Calculated properties

Formula & Symmetry & System & Method & Remark & Result \\
\hline
MgSc4Al5 & P4/mmm & (110) surface, 6.7 Å film & HSE12s & - & electronic density of states near the Fermi level (within about 0.2 eV) 0.570 states/eV per atom \\
VMoNbS$_6$ & - & Vac$_{S}^{0}$ (next to 1 Mo and 2 Nb) in a sheet, 27 atoms per supercell & r²SCAN & doubtful & CBM depth below vacuum 6.02 eV \\
TaPd(110) slab & P4/nmm & 4.6 Å thin film & GGA-PBEsol & - & electronic density of states near the Fermi level (within about 0.2 eV) 1.248 states/eV per atom \\
CoPtCu12 & R-3 & - & GGA-PBEsol & not the ground state & electronic density of states near the Fermi level (within about 0.4 eV) 0.511 states/eV per atom; spin polarization P close to the Fermi level -33.22 %; maximum local spin moment 1.220 μB; mixing energy relative to PtCu$_6$ and CoCu$_6$ in the R$\bar{3}$ structure 2.958 meV atom⁻¹ \\
VW$_2$Cr$_3$(110) slab & P4/mmm & 6.3 Å thin film & vdW-DF-cx & - & work function φ 4.72 eV \\
Mg4In4Sn & I4/mmm & (001) surface, 4.4 Å film & GGA-PBEsol & - & work function φ 3.78 eV \\
YNi3Ga2 & P6/mmm & Sc substituting for Y (6-fold site), 1 in 6 & GGA-PBEsol & - & substitutional energy 0.14 eV \\
ordered Hf$_{0.75}$Ti$_{0.25}$P(11$\bar{2}$0) slab & P3m1 & 5.4 Å thin film & HSE & - & work function φ 4.09 eV \\
Co$_7$Cu(100) slab & Imm2 & 3.7 Å thin film & r²SCAN & - & calculated energy band gap 0.00 eV \\
NbNi$_3$(0001) slab & P6$_3$/mmc & 6.4 Å thin film & HSE & - & work function φ 4.89 eV \\
AlB$_4$N$_4$P & Cm & - & GGA-PBEsol & doubtful & directionally averaged hole effective mass (harmonic mean) 0.324 mₑ \\
Mg$_2$PtGaO$_6$ & R3 & V$_{O}^{0}$ (site 2 of 2), 40 atoms per supercell & GGA-PBEsol & - & electronic density of states near the Fermi level (within about 0.4 eV) 0.397 states/eV per atom \\
BaZnGe$_3$ & I4mm & Al$_{Zn}$, substitution level 1/5 & r²SCAN & - & unit-cell edge length a 4.764 angstrom; c-axis lattice parameter 9.986 angstrom; mean distance between the dopant and its 5 nearest neighbours 2.644 angstrom; relative change in volume per atom 0.549 % \\
Zn5S2SeTe2 & I-4m2 & neutral S vacancy, 30-atom cell, from the pure elements & r²SCAN & - & defect formation enthalpy ΔH$_f$ 3.69 eV \\
SrInClBr$_2$ & P2$_1$/m & - & GGA-PBEsol & - & shear sound speed (polycrystalline) 1.288 km s⁻¹; elastic Debye temperature θ$_D$ 134.2 K \\
KAlS2 & C2/c & (001) surface, 7.6 Å film & MS-PBEl & - & CBM depth below vacuum 1.97 eV \\
Ag$_2$GeS$_3$ & Cm & - & BEEF-vdW & - & electronic density of states near the Fermi level (within about 0.4 eV) 0.100 states/eV per atom \\
RbKMg$_2$H$_6$ & P4/mmm & V$_{H}^{0}$ (site 2 of 3), 40 atoms per supercell & r2SCAN0 & - & calculated maximum gap around the Fermi energy 2.284 eV; calculated ε(lowest unoccupied) − ε(highest occupied) 2.042 eV; total spin magnetic moment of the cell 1 μB; maximum local spin moment 0.027 μB \\
HfGeO$_4$(100) slab & P4/nbm & 12.7 Å thin film & r2SCAN+D3(BJ)-ATM & - & CBM depth below vacuum 3.56 eV \\
Be$_6$NiO$_8$ & Fm$\bar{3}$m & - & r²SCAN & - & polycrystalline Poisson's ratio ν (Hill average) 0.251; longitudinal wave velocity of the polycrystalline aggregate 10.06 km s⁻¹; shear sound speed (polycrystalline) 5.802 km s⁻¹; elastic Debye temperature θ$_D$ 1020 K \\
CaCo$_2$BP(100) slab & I4mm & 3.6 Å thin film & LDA & - & electronic density of states near the Fermi level (within about 0.2 eV) 1.097 states/eV per atom \\
Ni2GaSi & P4/mmm & (110) surface, 5.9 Å film & HSE & doubtful: it includes the strain energy of another functional's geometry & specific surface energy 1.16 J/m² \\
YAsSe & Pnma & - & PET-OMAD-S+D3(BJ) (machine-learned potential) & - & average volume per atom 20.7 A^3/atom \\
LaTa$_6$Sn$_6$ & P6/mmm & V$_{Sn}^{0}$ (site 3 of 3), 26 atoms per supercell & r2SCAN+SOC & - & electronic density of states near the Fermi level (within about 0.4 eV) 0.422 states/eV per atom \\